The F–Li complex (F(N)–Li(Ga)) in α-gallium nitride (charge +1, spin 1/2, about Cs symmetry, nucleus: Ga with 4 N at 1.94 to 1.95 Å, 4.39 Å from the atom with the most spin, mean of 2 alike) was studied in HSE06, where its CQ(⁶⁹Ga) equals 2.86 MHz, its asymmetry parameter of the electric-field-gradient (EFG) tensor equals 0.15, its Voronoi spin population of the atom equals 0.001 electrons and its integrated d spin density inside the atomic PAW sphere equals 0.001 electrons. Within PBEsol on HSE06 geometries, Ge on Ga's site next to Mg on Ga's site in beta-Ga2O3 (C2/m) (charge +1, spin 1/2, on the Ga site with 4 O at a mean 1.84 Å and the Ga site with 6 O at a mean 2.00 Å, about C1 symmetry, nucleus: Ga with 4 O at 1.82 to 1.91 Å, 3.25 Å from the atom with the most spin) (remark: the sign means little, as η is near 1) is found to have a CQ(⁶⁹Ga) of 23.2 MHz.